Calculated properties

Cd3ZnS3Se (R3m)
functional: HSEsol
calculated band gap: 2.06 eV

ordered W0.6Mo0.4 (Fmmm), -1.2% biaxial strain in the (100) plane
functional: DFT-PBEsol
lattice constant a: 3.174 Å
lattice constant b: 4.396 Å
lattice constant c: 22.00 Å
density: 16.09 g/cm³
mean distance to the nearest neighbour: 2.710 Å
shortest distance from Mo to its first shell of neighbours: 2.709 Å

AsBaClMn (Cm), +1.2% biaxial strain in the (001) plane
functional: hybrid DFT (HSE06)
largest spin moment on one atom: 4.426 μB

ordered NaTa0.5Nb0.5O3 (R3), -1.5% biaxial strain in the (0001) plane
functional: DFT-PBE
lattice constant a: 5.460 Å
lattice constant c: 13.98 Å
density: 5.737 g/cm³
mean distance to the nearest neighbour: 2.005 Å
shortest distance from Ta to its first shell of neighbours: 1.913 Å
longest distance from Ta to its first shell of neighbours: 2.091 Å

Al3As2Sb (Imm2), -2% biaxial strain in the (001) plane
functional: DFT-PBEsol
longest distance from As to its first shell of neighbours: 2.468 Å
strain normal to the (001) plane: 1.991 %

Rb2PbClF6 (Fm-3m), on the lattice of Cs2PbClF6
functional: DFT-PBEsol
density of states within about 0.2 eV of the Fermi level: 0.880 states/eV per atom

C7GeSi8 (P3m1)
functional: GFN1-xTB (tight binding)
lowest optical phonon at the zone centre (negative if imaginary): 33.38 cm⁻¹

MnPbS2 (C2/m)
functional: DFT-PBE
mean distance from the Pb site to its 6 nearest neighbours: 2.975 Å

Ga2MgSc2 (P4/mbm), +1.5% biaxial strain in the (001) plane
functional: DFT (LDA)
density of states within about 0.2 eV of the Fermi level: 0.781 states/eV per atom

Cu3O4V (I-42m)
functional: r²SCAN+SOC
electron effective mass: 0.59 electron masses

ordered InOCl0.5Br0.5 (Pmm2), +1.5% shear strain between [100] and [001]
functional: PBE0@PBE
calculated smallest direct gap: 3.999 eV

CuCrTiS4 (Imma), +1% biaxial strain in the (100) plane
functional: DFT (r2SCAN)
lattice constant a: 6.921 Å
lattice constant b: 7.163 Å
lattice constant c: 10.01 Å
density: 3.904 g/cm³
mean distance to the nearest neighbour: 2.314 Å
shortest distance from Cu to its first shell of neighbours: 2.264 Å
experimental value: unstrained CuCrTiS4 (spinel, Fd-3m): density 3.93 g/cm³ (X-ray density)

CoNiSi4 (R-3m)
functional: PET-OMAD-S (machine-learned potential)
volume: 12.7 Å³ per atom

O6TcW (P4/mmm)
functional: optB88-vdW
volume: 13.7 Å³ per atom

ordered MnPS1.5Se1.5 (R3), +2% biaxial strain in the (0001) plane
functional: rev-vdW-DF2
calculated band gap: 0.87 eV

MgO (P6_3/mmc)
functional: DFT-PBE
remark: doubtful: it includes the strain energy of another functional's geometry
energy relative to the P42/mnm structure: 370.2 meV/atom

GaO3Sc (P6_3/mmc)
functional: DFT-PBEsol
formation energy: -2.79 eV per atom

PdPtSi2 (P2_1/m), -3% biaxial strain in the (010) plane
functional: PET-OMat-S (machine-learned potential)
volume: 14.8 Å³ per atom

O5Ta2 (Pmm2), +0.8% uniaxial strain along [010]
functional: PET-OMat-S+D3(BJ) (machine-learned potential)
energy relative to the unstrained cell: 0.509 meV/atom
uniaxial stress, positive in tension: 1.608 GPa

Ni2Pt2GeSi3 (Pm)
functional: DFT (r2SCAN)
remark: doubtful: it includes the strain energy of another functional's geometry
formation energy: -0.51 eV per atom

ordered LuTa0.5Nb0.5O4 (P2), -2.4% biaxial strain in the (010) plane
functional: DFT-PBE
remark: doubtful: the result may have an error that comes from the set-up or the analysis
electron effective mass: 4.26 electron masses

Cd2MnO4 (Fmmm), at 2.5 GPa
functional: MACE-MPA-0 (machine-learned potential)
volume: 11.8 Å³ per atom

Mg3SSeTe (P3m1)
functional: PW91
elastic Debye temperature: 248.8 K

Cd3HgS6Zn2 (P3m1)
functional: DFT (LDA)
calculated smallest direct gap: 0.497 eV